Calculated properties

crystal & symmetry & theory & result \\
\hline
Mg4AgAu5InHg & #10 & PET-MAD-S 1.6 (machine-learned potential) & modulus of rigidity (Hill average) 20.26 GPa; Young's modulus E in the Hill approximation 56.04 GPa; largest normal-mode wavenumber at the simulation cell's Brillouin-zone center 257.5 cm^-1; E_mix (ref. Mg4Ag6InHg and Mg4Au6InHg, both P2/m) -18.29 meV per atom; Hill-averaged Poisson ratio 0.383; longitudinal acoustic velocity (polycrystalline average) 3.072 km/s \\
vanadium disulfide (VS2) & #63 & r2SCAN+D3(BJ) & V/N 17.3 Å³ per atom \\